{"compound": "monocation [Ni(C6H5O2)(H2O)4]⁺ in water solution", "system": "octahedral, triplet, ligand bound by 1 phenolic O and 1 phenolic OH, protonated at coordinated phenolic O; ligand, in any protonation state: catecholate", "method": "B3LYP-D4/C-PCM with 12 explicit outer waters", "mean bond length from Ni to the ligand's phenolic O [Å]": 2.043, "mean bond length from Ni to the ligand's phenolic OH [Å]": 2.093, "average Ni–OH₂ bond length [angstrom]": 2.116, "number of H-bonds donated by the solute to the outer waters": 9, "number of HOH···solute hydrogen bonds from the outer waters": 6}
{"compound": "neutral complex [Ni(C6H4O2)(H2O)4] in water", "system": "octahedral, triplet, ligand bound by 2 phenolic O; ligand, in any protonation state: catecholate", "method": "B3LYP-D4/C-PCM with 12 explicit outer waters", "mean bond length from Ni to the ligand's phenolic O [Å]": 2.046, "average Ni–OH₂ bond length [angstrom]": 2.134, "number of H-bonds donated by the solute to the outer waters": 8, "number of HOH···solute hydrogen bonds from the outer waters": 8}